Simulation summary

* CsSnTl<sub>3</sub> in Cmcm, No. 63: r2SCAN+rVV10 magnetic moment 0.00 Bohr magnetons per atom
* CrMnSc in Amm2, No. 38: PBEsol magnetic moment 0.00 Bohr magnetons per atom
* Cd<sub>4</sub>STe<sub>3</sub> in Pmn2<sub>1</sub>, No. 31: r2SCAN+rVV10 magnetic moment 0.00 Bohr magnetons per atom
* YAg4Zn2 in I4/mmm: r2SCAN magnetic moment 0.00 Bohr magnetons per atom
* Pd<sub>2</sub>RhTe<sub>2</sub> in Ibam, No. 72: r2SCAN+rVV10 magnetic moment 0.00 Bohr magnetons per atom
* Ag<sub>2</sub>HgS<sub>3</sub>SnTe in P1, No. 1: r2SCAN magnetic moment 0.00 Bohr magnetons per atom
* NiRhBe2 in Fm-3m: r2SCAN magnetic moment 0.00 Bohr magnetons per atom
* Mg<sub>30</sub>NiO<sub>32</sub>Zn in P4/mmm, No. 123: r2SCAN+U (remark: the magnetic order is undecided) magnetic moment 0.03 Bohr magnetons per atom
* Co<sub>7</sub>Fe in Im-3m, No. 229: r2SCAN magnetic moment 2.04 Bohr magnetons per atom
* La<sub>3</sub>O<sub>3</sub>Sb in C2/m, No. 12: HSE06 magnetic moment 0.00 Bohr magnetons per atom
* AgGaSeTe in I2<sub>1</sub>2<sub>1</sub>2<sub>1</sub>, No. 24: r2SCAN+rVV10 magnetic moment 0.00 Bohr magnetons per atom
* BiGaO<sub>3</sub> in Pcca, No. 54: r2SCAN magnetic moment 0.00 Bohr magnetons per atom
* galaxite (Al<sub>2</sub>MnO<sub>4</sub>): HSE06 magnetic moment 0.00 Bohr magnetons per atom
* Dy<sub>3</sub>O<sub>3</sub>Sb in C2/m, No. 12: r2SCAN+rVV10 (remark: 4f moments left out) magnetic moment 0.00 Bohr magnetons per atom
* BiCaLi in Pnma, No. 62: r2SCAN magnetic moment 0.00 Bohr magnetons per atom
* GaGd<sub>3</sub>O<sub>6</sub> in Cmc2<sub>1</sub>, No. 36: r2SCAN (remark: the magnetic order is undecided) magnetic moment 0.00 Bohr magnetons per atom
* Al<sub>2</sub>S<sub>5</sub>SeZn<sub>3</sub> in Cm, No. 8: HSE06 magnetic moment 0.00 Bohr magnetons per atom
* Cd3Ga2Ge3O12 in Ia-3d: r2SCAN magnetic moment 0.00 Bohr magnetons per atom
* YBiTe in Pnma: r2SCAN+rVV10 magnetic moment 0.00 Bohr magnetons per atom
* rock-salt MgS in Fm-3m: r2SCAN magnetic moment 0.00 Bohr magnetons per atom
* GaPr<sub>2</sub> in Pnma, No. 62: r2SCAN+rVV10 (remark: 4f moments left out) magnetic moment 0.00 Bohr magnetons per atom
* RaNb7O9 in P4/mmm: r2SCAN magnetic moment 0.00 Bohr magnetons per atom
* Tl2CdGeS4 in I-42m: HSE06 magnetic moment 0.00 Bohr magnetons per atom
* ZrTi3As4 in P3m1: r2SCAN magnetic moment 0.00 Bohr magnetons per atom
* InNa<sub>5</sub>O<sub>4</sub> in Pmmn, No. 59: HSE06 magnetic moment 0.00 Bohr magnetons per atom
* Au<sub>6</sub>Ca<sub>2</sub>Si<sub>3</sub> in R-3c, No. 167: r2SCAN magnetic moment 0.00 Bohr magnetons per atom
* Hf<sub>3</sub>N<sub>4</sub>Sc<sub>2</sub> in C2/m, No. 12: r2SCAN magnetic moment 0.00 Bohr magnetons per atom
* B-Nb<sub>2</sub>O<sub>5</sub>: r2SCANh magnetic moment 0.00 Bohr magnetons per atom
* stannite Cu<sub>2</sub>GeHgTe<sub>4</sub>: r2SCAN+rVV10 magnetic moment 0.00 Bohr magnetons per atom
* Al<sub>4</sub>Fe<sub>2</sub>O<sub>9</sub> in P-3c1, No. 165: r2SCAN magnetic moment 0.00 Bohr magnetons per atom
* antifluorite Mg2Ge in Fm-3m: r2SCAN magnetic moment 0.00 Bohr magnetons per atom
* CsF<sub>5</sub>MgPd in Imma, No. 74: r2SCAN+rVV10 magnetic moment 0.00 Bohr magnetons per atom